4H-SiC (space group P63mc), F on C's site next to vanadium (V, which isn't a vacancy) on Si's site, 4H polytype, charge 0, spin 1, on the hexagonal site of Si and the quasi-cubic site of C, about Cs symmetry, nucleus: Si with 4 C at 1.86 to 1.89 Å, 3.05 Å from the atom with the most spin, mean of 2 alike | HSE06 hybrid DFT (remark: the isotropic part lacks core polarization) | ²⁹Si a$_{iso}$: -4.83 MHz | anisotropic part b of the silicon-29 hyperfine interaction (where A∥ = a + 2b): -0.51 MHz
Si-I, pair made of a Te substitutional and an O interstitial defect, charge +1, spin 1/2, about Cs symmetry, nucleus: Si with 4 Si at 2.35 to 2.36 Å, 3.63 Å from the atom with the most spin, mean of 2 alike | DD-PBE0 on HSE06 geometries (remark: probably depends on the cell's size; rough, as it's sensitive to the k-mesh; the isotropic part lacks core polarization) | ²⁹Si a$_{iso}$: -14.4 MHz | anisotropic part b of the silicon-29 hyperfine interaction (where A∥ = a + 2b): -0.53 MHz
beta-Si$_3$N$_4$, Ir on the Si site, charge 0, spin 1/2, about Cs symmetry, nucleus: Si with 4 N at 1.71 to 1.76 Å, 2.97 Å from the atom with the most spin, mean of 2 alike | PBEsol on HSE06 geometries (remark: the isotropic part lacks core polarization) | ²⁹Si a$_{iso}$: -16.4 MHz | anisotropic part b of the silicon-29 hyperfine interaction (where A∥ = a + 2b): -1.11 MHz